DFT results

When TiSe [P63/mmc] is calculated with PBEsol+D3(BJ), the density of states within about 0.2 eV of the Fermi level is 0.498 states/eV per atom and the mean Fermi velocity is 2.571 10⁵ m/s.

We ran HSE on rhombohedral RbCrF6 [No. 148] (-2.4% biaxial strain in the (0001) plane) and found that its largest spin moment on one atom is 0.899 μB, its energy relative to the unstrained cell is 1.946 meV/atom and its mean in-plane stress, positive in tension is -0.729 GPa.

When monoclinic Na3Tl2Br5 [No. 12] is calculated with PET-MAD-S 1.6 (machine-learned potential), the formation energy is -1.55 eV/atom.

When cubic PtPdNi4 [No. 216] is calculated with MACE-MPA-0 (machine-learned potential), the shear modulus (Hill average) is 69.02 GPa, the Young's modulus (Hill average) is 185.8 GPa, the elastic constant C11 is 271.7 GPa, the elastic constant C12 is 165.5 GPa, the elastic constant C44 is 82.26 GPa and the Poisson's ratio (Hill average) is 0.346.

When tetragonal ordered Sc0.625Al0.375N [No. 99] is calculated with r²SCAN+D3(BJ)-ATM, the volume is 10.3 Å³/atom.

When monoclinic Nb9Fe2Ru [No. 12] (+2% biaxial strain in the (001) plane, other dimensions held) is calculated with HSE, the calculated band gap is 0.00 eV.

When cubic CaLaPdAg [No. 216] is calculated with HSE, the lowest optical phonon at the zone centre (negative if imaginary) is 46.33 cm⁻¹.

When monoclinic Ca2O2Cl3 [No. 12] (-3% uniaxial strain along [100], other dimensions held) is calculated with MACE-MPA-0 (machine-learned potential) (remark: doubtful: it relaxed to a cell whose proportions differ from the given one's by over 8%), the energy relative to the unstrained cell is 3.212 meV/atom and the uniaxial stress, positive in tension is -1.590 GPa.

We ran B1WC on monoclinic ordered In0.25Al0.75P0.5As0.5 [No. 8] and found that its calculated smallest direct gap is 2.565 eV.

When tetragonal CuGa2AsS2 [No. 119] (+2% uniaxial strain along [100], other dimensions held) is calculated with rSCAN, the calculated smallest direct gap is 0.204 eV.

When monoclinic SnZn3Se2STe [No. 8] is calculated with HSE, the formation energy is -0.60 eV/atom.

When Cd3HgZn2TeSe5 [Cm] is calculated with GGA-PBEsol (remark: doubtful: the gap is so narrow that the bands may be inverted), the hole mass (harmonic mean over directions) is 0.077 m_e.

We ran r²SCAN+D3(BJ) on monoclinic Li2TeIBr5 [No. 8] (-1% uniaxial strain along [100]) and found that its volume is 28.8 Å³/atom.

We ran HISS on WPtRh [P4/nmm] and found that its lowest optical phonon at the zone centre (negative if imaginary) is 41.39 cm⁻¹.

We ran HSE on tetragonal FeNi3Al4 [No. 123] (+2.4% biaxial strain in the (100) plane) and found that its calculated band gap is 0.00 eV.

We ran MS0 on trigonal HfSn2C3 [No. 156] and found that its hole mass (harmonic mean over directions) is 0.472 m_e.

We ran GGA-PBEsol on trigonal Cu3O [No. 162] (at 12 GPa) (remark: without LO-TO splitting) and found that its highest zone-center phonon is 482 cm-1.

When rhombohedral Ba2NiHg [No. 160] is calculated with LDA, the volume is 35.0 Å³/atom.

We ran r²SCAN on VTiCN [I41md] and found that its formation energy is -1.20 eV/atom.

We ran LDA on Bi6S2Se2Te5 [C2/m] and found that its calculated band gap is 0.47 eV.

When orthorhombic ordered In1.5Al0.5P [No. 72] (on the lattice of Na3AlP2) is calculated with GGA-PBEsol, the lowest optical phonon at the zone centre (negative if imaginary) is -71.32 cm⁻¹.

When tetragonal TaTi2Ru3 [No. 123] is calculated with GGA-PBEsol, the volume is 14.6 Å³/atom.

We ran optPBE-vdW on orthorhombic BaSBr [No. 71] and found that its calculated band gap is 2.51 eV.

We ran MACE-MPA-0 (machine-learned potential) on monoclinic Zr2N2O [No. 12] and found that its highest zone-centre vibration of the computed cell is 593.5 cm⁻¹.